wurtzite Al0.67Sc0.33N carrying Be on the cation sublattice at 4.17% site occupancy and O on the anion sublattice at 4.17% site occupancy, σ = 0, Al30Sc16Be2N46O2 SQS (one configuration), homogeneous P reversal, wurtzite → h-BN-like → inverted wurtzite / PBEsol (remark: the same calculation in r2SCAN+rVV10 missed its lab check; real films switch at far lower fields) / intrinsic coercive field from the path's steepest slope (forward): 8.6 MV/cm / intrinsic coercive field from the path's steepest slope (backward): 9.3 MV/cm
alpha-quartz SiO2 (space group P3_221, #154), complex formed by a F atom occupying an O lattice site and interstitial H, most stable configuration of each charge state / r2SCAN (remark: the pair may not be bound; not checked against measurements) / lowest principal value of the elastic dipole (positive if it expands the crystal) (charge -2, Fermi level at the valence band top): 1.4 eV / middle principal value of the elastic dipole (positive if it expands the crystal) (charge -2, Fermi level at the valence band top): 5.0 eV / highest principal value of the elastic dipole (positive if it expands the crystal) (charge -2, Fermi level at the valence band top): 5.8 eV
β-Ta2H, r2SCAN-relaxed structure, a < b < c / r2SCAN + spin-orbit coupling / product ρλ of resistivity and mean free path (constant mean free path, along a): 8.04 ×10⁻¹⁶ Ω m² / product ρλ of resistivity and mean free path (constant mean free path, along b): 9.86 ×10⁻¹⁶ Ω m² / product ρλ of resistivity and mean free path (constant mean free path, along c): 10.1 ×10⁻¹⁶ Ω m² / product ρλ of resistivity and mean free path (constant mean free path, from the conductivity's mean over directions): 9.24 ×10⁻¹⁶ Ω m²
gas-phase dissociative electron attachment e⁻ + TeCl(OMe) → TeCl⁻ + OCH3 / B2GP-PLYP-D3(BJ)//ωB97X-D3(BJ) (remark: not checked against measurements) / thermochemical threshold energy at 0 K: -0.04 eV
reaction CH3CH2CHC* → CH3CHCHC* + H* on Si-terminated ZrSi2(021) (axes c < a < b) / harmonic transition-state theory on optB88-vdW//rev-vdW-DF2 (remark: the same calculation in rev-vdW-DF2 missed its lab check on barriers) / log10 of the forward rate constant in s⁻¹ (200 °C): 3.8 / log10 of the forward rate constant in s⁻¹ (300 °C): 5.4 / log10 of the forward rate constant in s⁻¹ (400 °C): 6.4 / log10 of the backward rate constant in s⁻¹ (300 °C, per site at unit coverages): 2.1
orthorhombic Si2N2O (space group Cmc2_1, #36), complex formed by a C atom occupying a N lattice site and a C atom occupying a N lattice site, charge +1, spin 1/2, about C1 symmetry, nucleus: Si with 1 O at 1.61 Å, 2 N at 1.72 Å and 1 C at 1.87 Å, 1.87 Å from the atom with the most spin / DD-PBE0 on HSE06 geometries (remark: this charge is never the stable one) / net spin on the atom (in its Voronoi cell): 0.001 electrons
aqueous cleavage of the Ge-O bond of Ge(OH)3-OSiH3 (a cluster model of SiGe's oxide) by acetic acid, 3 additional explicit water molecules, 1 M etchant, associative mechanism / ωB97M-V/SMD//B3LYP-D4 (remark: this method missed its lab check) / Gibbs energy of the reactant complex relative to the separated reactants (25 °C): 20.8 kJ/mol / Gibbs energy of the first intermediate relative to the separated reactants (adduct, 25 °C): 38.5 kJ/mol / Gibbs energy of the second transition state relative to the separated reactants (H transfer, 25 °C): 53.2 kJ/mol / Gibbs energy of the second intermediate relative to the separated reactants (adduct, 25 °C): 48.1 kJ/mol / Gibbs energy of the third transition state relative to the separated reactants (Ge-O breaks, 25 °C): 49.7 kJ/mol / Gibbs energy of the product complex relative to the separated reactants (25 °C): 35.3 kJ/mol
a-Al2O3/a-In3GaZn2O8 interface with a nearby oxygen vacancy, 1.3 Å into the amorphous Al2O3 from interface 1, total charge +2, reaction: H in the O vacancy + H on a nearby anion → the vacancy + H2 / r2SCAN (remark: one path at one site in one model; an end point may not be fully relaxed; may include a change elsewhere in the stack; not checked against measurements) / reverse barrier: 0.39 eV